Simulation summary

We ran r²SCAN+rVV10 on one K atom on suspended single-layer 1H-MoS₂ with one O substituting for S on the upper side (at the saddle point for penetration through the sheet) and found that its minimum K–S distance is 2.60 Å and its E_def of the sheet is 7.74 eV.